compound & system & method & remark & core-level C 1s binding-energy shift (relative to C bonded to 3 H and N in gaseous SiH(NMe2)3) [eV] \\
\hline
amorphous SiO2 with 4.1 OH per nm² & C atom (in C2H8NOSi; bonded to 3 H and N; one of 2 alike) of the adsorbed product of the step O-SiH(NMe2)2* + H2O → O-SiH(NMe2)(OH)* + HNMe2 (earlier: SiH(NMe2)3 binds at O-H and loses NMe2 as HNMe2), coverage 0.69 per nm² & r²SCAN ΔSCF on r²SCAN+rVV10 geometries & not checked against measurements; one small patch, and a learned potential made the glass; the surface is metastable, as it has a lower form; the product may have lower forms & 0.19 \\